Simulation summary

## c-diindium trioxide, Mg_In–Ti_In complex, charge +1, spin 1/2, on the In site with 6 O at a mean 2.18 Å and the In site with 6 O at a mean 2.19 Å, about C1 symmetry, nucleus: O with 1 Ti at 1.93 Å, 1 In at 2.36 Å and 1 Mg at 2.48 Å, with the most spin
r2SCAN on HSE06 geometries results
remark: a lower, rearranged state exists
quadrupolar coupling constant χ of oxygen-17: -8.86 MHz
atomic spin population (Voronoi partitioning): 0.590 electrons

## reaction CoCp(CO)2* → Co(CO)2* + (Cp)* on Co/Si-terminated CoSi(100) precovered with 14.1 Si per nm², cell cross-section 1.56 nm^2
rev-vdW-DF2 results
remark: this method missed its lab check on clean surfaces' barriers; the barrier may be too high, as the path starts above the reactants' lowest state; the surface itself rearranges; DFT didn't follow the whole path
apparent activation barrier, referenced to the gas-phase reactant: -0.73 eV

## HfN (Fm-3m), Sn migration by the vacancy mechanism, on N's site, paired with a vacancy of N
optB86b-vdW on r2SCAN geometries results
remark: the same calculation in r2SCAN missed its lab check
activation energy for diffusion with a frozen-in vacancy concentration: 2.83 eV

## hexagonal lanthanum sesquioxide (P-3m1), F_O–Ge_La complex, charge +1, spin 1/2, on the O site with 6 La at a mean 2.73 Å, about Cs symmetry, nucleus: F with 5 La at 2.54 to 2.91 Å, part of the defect, 3.3 Å from the atom with the most spin
PBEsol on HSE06 geometries results
remark: this charge is never the stable one; in a test radical the isotropic part was over 25% off the all-electron value
¹⁹F isotropic hfc constant: 36.0 MHz
axial component b of the fluorine-19 hyperfine interaction (A∥ = a_iso + 2b): 5.09 MHz

## non-crystalline In-Ga oxide of metal composition In:Ga = 2:1, O atom (bonded to 4 In; 3.95 Å from the defect) at an O vacancy (charge 0; the missing O was bonded to 2 In and 1 Ga; nearest metals Ga at 1.7 Å, In at 1.9 Å, In at 2.4 Å, In at 3.0 Å and Ga at 3.1 Å)
r2SCAN results
remark: such values missed their lab check; a learned potential made the glass
¹⁷O C_Q: -2.36 MHz
quadrupole asymmetry parameter η: 0.43

## monoclinic-phase HfO2 (-111), bare prior to replacing O with 2 F (0.8 per square nanometre), recoil ejection of HfF from the surface, HfF (bridging ligands included) given a 19.28 eV kick normal to and out of the surface, 5 Hf-O, 1 Hf-F and 1 F-Hf bonds to the surface, Hf lying 1.23 Å below the top atom, 1.31 nm² lateral cell, 0 K, one MD run, desorbing fragment = kicked atoms with retained ligands, minus any that broke loose
r2SCAN molecular dynamics results
remark: may be off, as the trajectory didn't conserve energy well
vertical rise of the escaping fragment at 146.69 fs: 3.51 Å
vertical rise of the escaping fragment at 186.24 fs: 4.03 Å
vertical rise of the escaping fragment at 226.66 fs: 4.51 Å
vertical rise of the escaping fragment at 275.3 fs: 5.01 Å
vertical rise of the escaping fragment at 327.47 fs: 5.50 Å

## reaction Rh(acac)(cod)* → Rh(acac)* + cod* on Rh(111) precovered with 4.5 C2H5 per nm², 1.57 nm² cell, acac: acetylacetonate, cod: 1,5-cyclooctadiene
rev-vdW-DF2 results
length of the breaking Rh-C bond in the transition state: 2.47 Å
rigid-slab imaginary frequency at the first-order saddle point, given as a positive number: 77 cm⁻¹
net atomic Bader charges summed over the adsorbate in the transition state: 0.07 e
ZPE(TS) − ZPE(reactant state): -0.06 eV

## platinum dialuminide (Fm-3m), Na_Pt, chemical potentials bounded by the elemental phases or spontaneous vacancy formation, competing compounds not considered
PBEsol on r2SCAN geometries results
remark: not checked against measurements
defect formation energy of dissolved Na, Pt-rich chemical potentials, bulk Na reference: 4.41 eV
defect formation energy of dissolved Na, Al-rich chemical potentials, bulk Na reference: 1.81 eV

## the gas-phase abstraction Ru(cod)(CO)3 + NH2 → Ru(cyclo[CH2CH2CHCHCH2CHCHCH])(CO)3 + NH3, cod: 1,5-cyclooctadiene
transition-state theory with Eckart tunneling on r2SCAN-D4//ωB97X-D3(BJ) results
remark: not checked against measurements
log₁₀ of the rate coefficient in cm³ molecule⁻¹ s⁻¹ at 100 °C in the high-pressure limit: -11.7
log₁₀ of the rate coefficient in cm³ molecule⁻¹ s⁻¹ at 200 °C in the high-pressure limit: -12.0
log₁₀ of the rate coefficient in cm³ molecule⁻¹ s⁻¹ at 300 °C in the high-pressure limit: -12.2
log₁₀ of the rate coefficient in cm³ molecule⁻¹ s⁻¹ at 400 °C in the high-pressure limit: -12.3

## bare AlN(10-10), etch step SF4(g) → 2 F (each on 1 Al) + SF2 (on 1 N), with the surface's Al-N formed, and Al-N parted (SF4 breaking its S-F bond), 0.93 nm² cell
HSE06-D3(BJ)//r2SCAN+rVV10 results
remark: crowded by its periodic images
calculated thin-slab bandgap (before the etch step, surface states included): 3.89 eV
highest occupied orbital energy of the initial slab on the absolute vacuum scale: -6.34 eV
E_LUMO − E_vac of the slab before reaction: -2.45 eV
calculated electronic band gap of the product-adsorbed thin slab, with surface states included: 3.98 eV

## reaction Ni(cyclo[CCHCHCHCH])(CH2CHCH2)* → Ni(CH2CHCH2)* + cyclo[CCHCHCHCH]* on Ni/Si-terminated NiSi(010) (axes b < a < c)
RPBE//rev-vdW-DF2 results
remark: this method puts whole depositions too far uphill; an adsorbate's ring lies on the surface, and has nearly left its metal
reaction energy with each species adsorbed separately: -0.98 eV

## amorphous InGaZnO_x (In/Ga/Zn molar ratio 2/1/2), O atom (bonded to 2 In and 1 Ga at 1.90 to 2.11 Å), defect-free, melt-quenched sample 7
r2SCAN results
remark: such values missed their lab check; a learned potential made the glass
¹⁷O C_Q: 4.13 MHz
quadrupole asymmetry parameter η: 0.34

## amorphous In-Ga oxide (In:Ga = 1:5), In atom (neighbours O at 2.08, 2.10, 2.18 and 2.20 Å; H at 1.76 Å; nearest metal Ga at 2.98 Å; 1.76 Å from the defect) at interstitial H (charge -1; as H on metal; nearest metals In at 1.8 Å, Ga at 2.5 Å, Ga at 2.7 Å, Ga at 2.9 Å and Ga at 3.0 Å)
r2SCAN ΔSCF results
remark: not checked against measurements; a learned potential made the glass; usually not the lowest form at this charge; without the cell's charged background, about 0.2 eV higher per unit of positive charge
In 3d chemical shift in binding energy, referenced to the average of all In sites in the defect-free film: -0.60 eV

## single W adatom on Mo(110) with 0.25 ML Mg substituted into the top layer
RPBE results
remark: not checked against measurements; the added element's arrangement is assumed
surface migration energy by the hopping mechanism, easiest direction: 2.200 eV
surface exchange barrier: 2.038 eV

## clean Co(0001) single-crystal surface, ordered monolayer of the carboxylic acid C11H5F17O2 (R-COOH → RCOO* + ½ H2, R = 1H,1H,2H,2H-perfluorodecyl), molecules packed at 3.81 per nm², 2 to a cell
rev-vdW-DF2 results
remark: this kind of calculation missed its lab check; such changes were mostly too negative
change in work function after coating (Δφ): 0.66 eV

## substitutional fluorine impurity (F_O) in an amorphous oxide of In and Zn in the atomic ratio 1:1, O site, original bond lengths Zn–O 1.96 Å, In–O 2.09 Å, In–O 2.14 Å, Zn–O 2.22 Å
HISS results
remark: a learned potential made the glass; not checked against measurements; one site in one model
Fermi level, counted upwards from the conduction band minimum, at which the ion takes two electrons and parts into a neutral O vacancy and a distant ion (charge +1): 0.49 eV

## amorphous InGaZnO_x (In/Ga/Zn molar ratio 3/1/1), O atom (bonded to 2 In and 1 Ga; 2.82 Å from the defect) at an O vacancy holding one H (charge -1; as H on metal; the missing O was bonded to 2 In and 2 Zn; nearest metals Zn at 1.9 Å, In at 2.2 Å, In at 2.3 Å, Zn at 2.3 Å and Zn at 3.0 Å)
HSE06 on r2SCAN geometries results
remark: such values missed their lab check; a learned potential made the glass; it may ionize in a larger cell; metals trap two of the electrons, and in HSE06 such forms are almost never as stable as charge +1
¹⁷O C_Q: 2.71 MHz

## gallium monophosphide, Cd_Ga–Si_Ga complex, charge 0, atom: Si with 4 P at 2.24 to 2.29 Å, part of the defect
PBEsol ΔSCF on r2SCAN geometries results
remark: such values missed their lab check; one k-point can split like atoms by about 0.3 eV; the frozen core may make Si's shifts 10 to 20% too large
Si 2p core-level binding energy shift relative to substitutional Si on the Ga site in charge state +1: -0.34 eV

## interstitial H near the interface of amorphous ZrO2 on amorphous Al2O3, 0.3 Å into the amorphous Al2O3 from interface 2, bonded to 1 O at charge +1, bonded to 2 Zr at charge -1
r2SCAN results
remark: one site in one model; a metastable level in HSE06; the H stays a proton, with its electrons on the stack's own atoms; the same calculation in HSE06 missed its lab check
thermodynamic transition level ε(0/-1) relative to the valence band maximum of amorphous ZrO2: 1.14 eV

## cubic diamond (carbon), Pd_C, spin magnetic moments of 3 and 2 μB in charge states -1 and -2, respectively
HISS results
remark: such barriers missed their lab check, and real ones can be far lower
Marcus-theory energy barrier to electron capture, initial charge -1: 0.07 eV

## freestanding (100)-oriented HfO2 thin film 6 cation layers thick, cut from the ferroelectric orthorhombic Pca2_1 phase, Sm-doped in the second cation plane, 2 Hf replaced and 1 O removed per 1×2 cell of 51 Å², no adsorbates, polar axis c
one-shot HSE06 on r2SCAN+rVV10 orbitals and geometries results
remark: not checked against measurements; the k-mesh can miss a band edge; 4f levels left out
ionization potential (IP) at the face nearest the dopants: 7.78 eV
energy from the valence band maximum to the vacuum level at the far face: 8.45 eV
E_EA at the dopant-side face: 3.03 eV
depth of the conduction band minimum below the vacuum level of the far face: 3.69 eV
calculated electronic band gap (counting any surface states): 4.76 eV

## atomic hydrogen incorporated interstitially just below the (110)-oriented W surface, least strongly bound atom of the H adlayer (10.5 nm⁻², 6 per cell), lowest-energy site at a depth of 2.15 to 4.3 Å, other adatoms remaining on the surface
rev-vdW-DF2 results
vertical offset of H above the highest atoms of the clean substrate: -3.83 Å
distance from the hydrogen atom to its nearest tungsten neighbor: 1.84 Å
r(H···H) to the closest other H in the layer: 5.18 Å
Bader net atomic charge Q(H): -0.51 e

## gaseous Ru(CH3)3Cl
ωB97X-D3(BJ) results
electric dipole moment: 3.13 D

## TiC (Fm-3m), dissolved Cr, rich limits set by the pure elements or spontaneous vacancies, ignoring other compounds
r2SCAN results
remark: not checked against measurements
Ti-rich equilibrium activation enthalpy of interstitial diffusion, with its most stable site as the zero of energy: 6.43 eV
C-rich equilibrium activation enthalpy of interstitial diffusion, with its most stable site as the zero of energy: 7.23 eV

## zircon-type ZrSiO4, P_Si, charge 0, spin 1/2, about Cs symmetry, nucleus: O with 1 Si at 1.61 Å and 2 Zr at 2.19 to 2.21 Å, 2.21 Å from the atom with the most spin, mean of 2 alike
HSE06 results
remark: this charge is never the stable one
¹⁷O principal hyperfine coupling constant (smallest in magnitude): 2.70 MHz
principal component of A(¹⁷O) with the second-largest magnitude: 7.73 MHz
oxygen-17 hyperfine interaction tensor eigenvalue farthest from zero: 8.19 MHz
core-polarization contribution to the ¹⁷O isotropic hyperfine coupling constant: 0.55 MHz

## solid C15H30N3O6Sb (SMILES CCN(CC)C(=O)[O][Sb]([O]C(=O)N(CC)CC)[O]C(=O)N(CC)CC), molecular solid, space group: R-3, formula units per primitive cell: 2
rev-vdW-DF2 results
lowest optical phonon frequency at q = 0: 38 cm⁻¹

## Co(CO)2* → Co(CO)* + CO* over CoAl(110) terminated by Al and Co, AlCl precoverage 5.5 nm⁻², cell cross-section 0.91 nm^2
harmonic transition-state theory on optB88-vdW//rev-vdW-DF2 results
remark: the same calculation in rev-vdW-DF2 missed its lab check on clean surfaces' barriers; no saddle, as the path falls straight to the products
common logarithm of the rate constant of the back reaction in s⁻¹ per site, at 300 °C and unit coverages: 9.6

## hydroxylated α-cristobalite SiO2(101) (single silanols, 4.9 OH/nm²), band of the rock of CH3 bonded to Si (the highest in wavenumber of 3 such; 3 modes per cell) at the reacting site before the step O-SiMe3* + ZnEt2 → O-ZnEt* + SiMe3Et (earlier: SiMe3(NMe2) binds at O-H and loses NMe2 as HNMe2), supercell cross-section 1.6 nm²
r2SCAN+rVV10 results
contribution of the assigned motion to the band: 69 %

## gaseous GeCl2(C2H4), name: dichloro(ethylene)germanium
binary-encounter-Bethe (BEB) theory on G0W0 levels//ωB97X-D3(BJ) results
remark: this method missed its lab check
peak electron-impact total ionization cross section (TICS): 16.4 Å²

## (100)-oriented Si slab with a 2×1 reconstruction and every dimer atom singly terminated by Br, one impact of a neutral 25 eV Ne atom, normal incidence at 0 K, aimed 0.1 Å off the highest Si, the path missing an Br 2.1 Å above the top by 0.77 Å and a top-level Si by 0.10 Å, z measured downward from the host's highest atom, negative above it
r2SCAN molecular dynamics results
remark: one trajectory, not a mean
substrate kinetic energy E_k at 0.8 fs: 0.00 eV
substrate kinetic energy E_k at 5 fs: 0.00 eV
substrate kinetic energy E_k at 9.3 fs: 0.01 eV
substrate kinetic energy E_k at 13.8 fs: 0.28 eV
substrate kinetic energy E_k at 17.3 fs: 2.14 eV
substrate kinetic energy E_k at 21.1 fs: 6.17 eV

## dissociation of adsorbed H2 into 2 adsorbed H on Al/Sc-terminated Al3Sc(111) precovered with N(CH3)2 at 4.3 per nm², cell cross-section 1.16 nm^2
harmonic transition-state theory on optB88-vdW//rev-vdW-DF2 results
remark: the same calculation in rev-vdW-DF2 missed its lab check on clean surfaces' barriers
log10 k_f(200 °C) in s⁻¹: 7.5
log10 k_f(300 °C) in s⁻¹: 8.4
log10 k_f(400 °C) in s⁻¹: 9.0
common logarithm of the rate constant of the back reaction in s⁻¹ per site, at 300 °C and unit coverages: 6.1
log10 of the probability of reaction per impinging gas molecule at 300 °C, provided the layer does not block it: -3.7

## GeSe2 with an amorphous structure, reaction Ge-Se + HCl → Ge-Cl + H-Se of one molecule with one Ge-Se bond, attack on Ge bonded to 4 Se, cleaving one typical 2.36 Å bond to Se that bridges 2 Ge at 102°
r2SCAN+rVV10 results
remark: barely checked against measurements; a learned potential made the glass; probably about 0.2 eV too low, to judge by coupled cluster on molecules
TS energy (relative to the isolated molecule and bare glass): 1.09 eV
E_a (from the molecule's lowest state next to the bond): 0.65 eV